amorphous Ga-Zn oxide (Ga:Zn = 5:1), Ga atom (bonded to 5 O at 1.86 to 2.06 Å), defect-free, quenched sample 7 by LAK on r2SCAN geometries (remark: such values missed their lab check; a learned potential made the glass) -> quadrupole coupling C_Q of ⁷¹Ga -10.1 MHz
a-InGaO (In:Ga = 1:5), Ga atom (with a share of the trapped electrons; neighbours O at 1.93, 1.98, 2.03 and 2.31 Å; nearest metal In at 2.86 Å; 1.43 Å from the defect) at an O vacancy (charge 0; the missing O was bonded to 1 In and 2 Ga; nearest metals Ga at 1.4 Å, In at 1.7 Å, Ga at 2.6 Å, Ga at 3.5 Å and Ga at 3.5 Å) by r2SCAN (remark: such values missed their lab check; a learned potential made the glass; includes a lasting rearrangement of the glass) -> quadrupole coupling C_Q of ⁷¹Ga -23.6 MHz, field-gradient asymmetry η 0.47
amorphous Ga-Zn oxide (Ga:Zn = 2:1), Ga atom (with a share of the trapped electrons; neighbours O at 1.83, 1.97 and 2.00 Å; nearest metal Ga at 2.46 Å; 2.41 Å from the defect) at interstitial H (charge -1; as a hydroxyl; nearest metals Zn at 2.4 Å, Ga at 2.4 Å, Ga at 2.4 Å, Zn at 2.5 Å and Ga at 2.6 Å) by LAK on r2SCAN geometries (remark: such values missed their lab check; a learned potential made the glass; metals trap two of the electrons; includes a lasting rearrangement of the glass) -> quadrupole coupling C_Q of ⁷¹Ga -33.2 MHz, field-gradient asymmetry η 0.67
amorphous In-Ga oxide (In:Ga = 1:2), Ga atom (bonded to 5 O; 3.39 Å from the defect) at an O vacancy (charge 0; the missing O was bonded to 2 In and 1 Ga; nearest metals Ga at 1.5 Å, In at 1.8 Å, In at 2.3 Å, Ga at 3.4 Å and Ga at 3.4 Å) by r2SCAN (remark: such values missed their lab check; a learned potential made the glass) -> quadrupole coupling C_Q of ⁷¹Ga 22.3 MHz, field-gradient asymmetry η 0.60
amorphous indium gallium zinc oxide with an atomic ratio of In:Ga:Zn = 1:4:1, Ga atom (bonded to 4 O at 1.83 to 1.89 Å) (the higher in coupling of 2 such), defect-free, quenched sample 3 by LAK on r2SCAN geometries (remark: such values missed their lab check; a learned potential made the glass) -> quadrupole coupling C_Q of ⁷¹Ga -12.6 MHz